Within DFT (r2SCAN), InBiSb2O6 in Pc is found to have an average distance from In to its 5 nearest neighbors of 2.132 Å.

ordered Al0.75In0.25Se2 in Cm was studied in r2SCAN+D3(BJ), where its average distance from In to its 5 nearest neighbors equals 2.678 Å and its average distance from Al to its 5 nearest neighbors equals 2.546 Å.